compound; space group; case; theory; remark; result
α-cristobalite SiO2(101) with 4.9 single silanols per nm²; -; "band of the bend of OH bonded to Hf and Si (the lower in wavenumber of 2 such; one mode per cell) at the reacting site before the step Hf-O-H* + ZnEt2 → Hf-O-ZnEt* + C2H6 (earlier: HfCl4 binds at O-H and loses Cl as HCl, then H2O replaces the grafted group's Cl with OH, releasing HCl (three times)), 1.6 nm² cell"; r2SCAN+rVV10; less sure, as it couples to atoms that were held; fraction of the band's vibrational character from the assigned motion 63 %
gaseous c-C4H2F6; -; name: 1,1,2,2,3,3-hexafluorocyclobutane; G0W0@ωB97X-D3(BJ)//ωB97X-D3(BJ); not checked against measurements; "IE of occupied level 19, numbered from the top with degenerate levels merged 38.5 eV; IE of occupied level 20, numbered from the top with degenerate levels merged 40.2 eV"
amorphous In-Ga-Zn-O (In:Ga:Zn = 2:1:3); -; "In atom (with a share of the trapped electrons; neighbours O at 2.17, 2.24, 2.27, 2.28 and 2.42 Å; nearest metal Zn at 2.87 Å; 4.22 Å from the defect) at interstitial H (charge -1; as a hydroxyl; nearest metals Zn at 2.3 Å, Zn at 2.4 Å, Ga at 2.7 Å, Zn at 2.9 Å and Ga at 3.0 Å)"; HSE06 ΔSCF on r2SCAN geometries; "not checked against measurements; a learned potential made the glass; it may ionize in a larger cell; metals trap two of the electrons, and in HSE06 such forms are almost never as stable as charge +1; without the cell's charged background, about 0.2 eV higher per unit of positive charge"; In 3d XPS binding energy shift vs. the mean over In atoms in the defect-free film -0.78 eV
Al2O3/As-terminated In0.5Ga0.5As(001); -; "Al atom (bonded to 1 F at 1.74 Å, 4 O at 1.91 to 2.19 Å and 1 As at 2.66 Å; bonded to the added F; 1.2 Å into the amorphous Al2O3 from the interface) at an As dangling bond (backed by one Al, one Ga and one In) with added F (charge -1; spin moment 1 μB; 0.3 Å into the In0.5Ga0.5As from the interface) in a stack"; DFT-HSE06; "one small model of the interface; the alloy is an ordered stand-in; the passivant doesn't stay bonded at the defect; the defect has rebonded away from its first site"; net charge on Al from ground-state IAO population analysis 1.17 e
amorphous In-Ga-Zn oxide (In:Ga:Zn = 5:1:6); -; O atom (bonded to 2 In, 1 Ga and 1 Zn at 1.82 to 2.19 Å), defect-free, quenched sample 7; DFT-r2SCAN; "such values missed their lab check; a learned potential made the glass; the sign means little, as η is near 1"; "C_Q(¹⁷O) -2.10 MHz; quadrupolar asymmetry 0.91"
bare iridium (111) substrate; -; band of the symmetric C-H stretch of CH2 bonded to two C (2 modes per cell) at the reacting site after the step Ru(EtCp)2 → C14H17Ru* + H* (Ru(EtCp)2 dissociates at a C-H bond of an ethyl's CH3), 1.0 nm² cell; rev-vdW-DF2; the product may have lower forms; average bond length for the stretching mode 1.108 Å
Al3Sc; Pm-3m; randomly placed interstitial H atoms, 12.0 per 100 lattice sites, begun on the site that a DFT search chose; LDA on PBEsol geometries; the interstitials may not be on their most stable site; energy shift per interstitial if initialised instead on the learned-potential site 0.03 eV
pristine p(2×2)-reconstructed Ge(100) with buckled dimers; -; "N atom (bonded to 2 C and Hf; one of 2 alike) of intact adsorbed Hf(NMe2)4, coverage 0.78 per nm²"; HSE06 ΔSCF on r2SCAN+rVV10 geometries; not checked against measurements; N 1s binding energy minus that of N bonded to 2 C and one Hf in Hf(NMe2)4 gas 0.02 eV